Crystal & Space group & Theory & Result \\
\hline
Fr₂KC₂O₆ & C2/m & r²SCAN & d_NN(C–O) 1.28 angstrom; d_NN(K–O) 2.71 angstrom; d_NN(Fr–O) 3.20 angstrom \\
GdMgAu & P-62m & r²SCAN & d_NN(Mg–Au) 2.79 angstrom; d_NN(Gd–Au) 3.10 angstrom \\
Tutton salt (NH₄)₂Be₂NiF₈·6H₂O & - & r2SCAN+U+rVV10 & d_NN(H–O) 0.98 angstrom; d_NN(N–H) 1.03 angstrom; d_NN(Be–F) 1.54 angstrom; d_NN(Ni–O) 2.02 angstrom \\
Mo₄NbSc & F-43m & r²SCAN & Mo–Mo nearest-neighbor distance 2.65 angstrom; d_NN(Nb–Mo) 3.11 angstrom; d_NN(Sc–Mo) 3.11 angstrom \\
W₆B₄C & Pbam & r²SCAN & B–B nearest-neighbor distance 1.87 angstrom; d_NN(W–C) 2.08 angstrom; d_NN(W–B) 2.31 angstrom \\
C₄H₃NO₃ & P2₁/c & r2SCAN+rVV10 & d_NN(H–N) 1.03 angstrom; d_NN(C–H) 1.08 angstrom; d_NN(C–O) 1.21 angstrom \\
CuLaSrTe₃ & Pnma & r2SCAN+rVV10 & d_NN(Cu–Te) 2.62 angstrom; d_NN(La–Te) 3.17 angstrom; d_NN(Sr–Te) 3.36 angstrom \\
AgSrSb₂ & P4/nmm & r2SCAN+rVV10 & d_NN(Ag–Sb) 2.81 angstrom; Sb–Sb nearest-neighbor distance 3.15 angstrom; d_NN(Sr–Sb) 3.35 angstrom \\
C₄H₁₇MnN₃O₁₀S & P-1 & r2SCAN+U+rVV10 & d_NN(H–O) 0.98 angstrom; d_NN(N–H) 1.01 angstrom; d_NN(H–C) 1.08 angstrom; d_NN(N–C) 1.32 angstrom; d_NN(O–S) 1.48 angstrom; d_NN(Mn–O) 2.13 angstrom \\
Sn₂Ag₂LaCa₂ & R-3m & r²SCAN & d_NN(Ag–Sn) 2.80 angstrom; d_NN(Ca–Sn) 3.19 angstrom; d_NN(La–Ag) 3.49 angstrom \\
CrZn8 & I4/mmm & r²SCAN & Zn–Zn nearest-neighbor distance 2.68 angstrom; d_NN(Cr–Zn) 2.73 angstrom \\
NaInSiF6 & P312 & r²SCAN & d_NN(Si–F) 1.70 angstrom; d_NN(Na–F) 2.28 angstrom; d_NN(In–F) 2.78 angstrom \\
Ba₃TeSe₂ & Immm & r2SCAN+rVV10 & d_NN(Ba–Se) 3.29 angstrom; d_NN(Ba–Te) 3.38 angstrom \\
Au2Sn & Pnma & r²SCAN & d_NN(Au–Sn) 2.79 angstrom; Au–Au nearest-neighbor distance 2.84 angstrom \\
C₁₁H₁₂O₇S & P2₁/m & r2SCAN+rVV10 & d_NN(H–O) 0.99 angstrom; d_NN(C–H) 1.08 angstrom; d_NN(C–O) 1.22 angstrom; C–C nearest-neighbor distance 1.39 angstrom; d_NN(O–S) 1.53 angstrom \\
Cu₃Pd₆Fe & P2₁/m & r²SCAN & d_NN(Fe–Pd) 2.51 angstrom; d_NN(Pd–Cu) 2.55 angstrom; Pd–Pd nearest-neighbor distance 2.69 angstrom \\
PaSr₂CsO₅ & Immm & r²SCAN & d_NN(Pa–O) 2.17 angstrom; d_NN(Sr–O) 2.43 angstrom; d_NN(Cs–O) 3.25 angstrom \\
Sc4RuIn3 & P4/mmm & r²SCAN & d_NN(Sc–Ru) 2.77 angstrom; d_NN(Sc–In) 3.09 angstrom \\
CoMgSi & Pnma & r²SCAN & d_NN(Co–Si) 2.28 angstrom; d_NN(Mg–Co) 2.65 angstrom \\
Yb2Au & Pnma & r²SCAN & d_NN(Yb–Au) 2.96 angstrom \\
Ni₁₂CrV₃ & P4/mmm & r²SCAN & d_NN(V–Ni) 2.42 angstrom; Ni–Ni nearest-neighbor distance 2.47 angstrom; d_NN(Cr–Ni) 2.50 angstrom \\
CsNaNp2Cl8 & C2/m & r2SCAN+rVV10 & d_NN(Np–Cl) 2.70 angstrom; d_NN(Na–Cl) 2.73 angstrom; d_NN(Cs–Cl) 3.45 angstrom \\
IrScSrO₆ & P312 & r²SCAN & d_NN(Ir–O) 1.90 angstrom; d_NN(Sc–O) 2.09 angstrom; d_NN(Sr–O) 2.52 angstrom \\
Au₂LaSr & Amm2 & r²SCAN & Au–Au nearest-neighbor distance 3.10 angstrom; d_NN(Sr–Au) 3.14 angstrom; d_NN(La–Au) 3.19 angstrom \\